At the r2SCAN level, monoclinic Ga6P5As (C2, No. 5) shows a transverse speed of sound in a polycrystal of 3.594 km/s and an elastic Debye temperature of 432.1 K.